DFT results

* Ni2RuIr2 in Immm: DFT-r2SCAN Curie Weiss temperature 190 K
* tetragonal Eu$_{2}$H$_{2}$IBr in P4mm: r2SCAN+U Curie Weiss temperature -5.9 K
* cubic VCoRhCu in F$\bar{4}$3m: DFT-r2SCAN Curie Weiss temperature -47 K
* tetragonal EuC$_{2}$ in I4/mmm: r2SCAN+U Curie Weiss temperature 41 K [measured: EuC2 (phase not stated): Curie-Weiss temperature 14 K]
* monoclinic C$_{3}$H$_{5}$Cl$_{3}$MnN$_{2}$ in C2/c: r2SCAN+rVV10 Curie Weiss temperature -14 K
* rhombohedral Zr$_{2}$V$_{3}$Mo in R$\bar{3}$m: DFT-r2SCAN Curie Weiss temperature 12 K
* orthorhombic MoOF$_{2}$ in Immm: DFT-r2SCAN Curie Weiss temperature 630 K
* orthorhombic EuAl$_{2}$Se$_{2}$S$_{2}$ in Cccm: r2SCAN+U Curie Weiss temperature -3.4 K
* rhombohedral Mg$_{2}$AlTi$_{3}$S$_{8}$ in R$\bar{3}$m: DFT-r2SCAN Curie Weiss temperature 95 K
* hexagonal EuHgSn in P6$_{3}$mc: r2SCAN+U Curie Weiss temperature -12 K
* monoclinic MoOF in C2/m: DFT-r2SCAN Curie Weiss temperature -226 K
* NbVMn in Imma: DFT-r2SCAN Curie Weiss temperature -181 K, magnon bandwidth 1010 meV, fastest magnon speed 55 km/s, slowest magnon speed 36 km/s
* trigonal MgPtIrO$_{6}$ in P$\bar{3}$1c: DFT-r2SCAN Curie Weiss temperature -104 K
* orthorhombic ScMgSi in Pnma: DFT-r2SCAN Curie Weiss temperature 64 K
* Ti2VPd in P4/mmm: DFT-r2SCAN (remark: With all its spins parallel, the crystal lies 17 meV per spin above this order in r2SCAN, which is far more than in the model. So its spins don't follow the model, and none of these values can be relied on) Curie Weiss temperature 102 K
* Ag2 Eu1 F2 Sr1 Te2 in P4mm: r2SCAN+U Curie Weiss temperature -4.3 K